Simulation summary

* orthorhombic Bi1 Cs3 Te4 (space group Cmc21): DFT-PBE computed least direct gap 0.23 eV
* orthorhombic Ni2 Tl1 Y1 (space group Pmma): DFT-r2SCAN shear modulus 43 GPa, Young's modulus 111 GPa
* Sr2TaO3(BO3) (space group P21/m): DFT-r2SCAN formation energy -3.1 eV/atom
* tetragonal Cu2 Mn3 Te4 (space group P-42m): DFT-HSE06 computed least direct gap 2.12 eV